Calculated properties

Calculations on the vacancy–chlorine complex (VSi–ClC) in 4H-CSi in No. 186 (4H polytype, charge +2, spin 3/2, on the hexagonal site of Si and the quasi-cubic site of C, about Cs symmetry, nucleus: C with 4 Si at 1.88 to 1.89 Å, 2.91 Å from the atom with the most spin, mean of 4 alike) with hybrid DFT (HSE06) (remark: a state with opposed spins is lower; the ground state is unsure) yield a principal ¹³C hyperfine value (smallest in size) of 4.50 MHz, a principal ¹³C hyperfine value (middle in size) of 4.58 MHz, a principal ¹³C hyperfine value (largest in size) of 9.47 MHz and a core-polarization part of the isotropic ¹³C hyperfine coupling of -1.58 MHz.
With hybrid DFT (HSE06), we obtain for interstitial carbon (C_i) in cubic diamond (C) (charge +1, spin 1/2, about D2 symmetry, nucleus: C with 3 C at 1.28 to 1.41 Å, part of the defect and with the most spin, mean of 2 alike) a principal ¹³C hyperfine value (smallest in size) of -6.29 MHz, a principal ¹³C hyperfine value (middle in size) of -11.8 MHz, a principal ¹³C hyperfine value (largest in size) of 121 MHz and a core-polarization part of the isotropic ¹³C hyperfine coupling of -49.3 MHz.